crystal & symmetry & measured & theory & remark & formation energy [eV/atom] \\
\hline
Nb1 O6 Pb2 Sc1 & No. 25 & - & revTPSS & doubtful: it includes the strain energy of another functional's geometry & -2.30 \\
O6 Sn1 Sr1 Ti2 & No. 123 & - & LAK & doubtful: it includes the strain energy of another functional's geometry & -2.97 \\
N1 W1 & No. 186 & N1 W1 (phase not stated): formation enthalpy = -24 kJ/mol & PET-OMat-S (machine-learned potential) & - & -0.28 \\
Pt3 S4 Se4 Zr1 & No. 10 & - & r2SCAN+rVV10 & doubtful: it includes the strain energy of another functional's geometry & -0.68 \\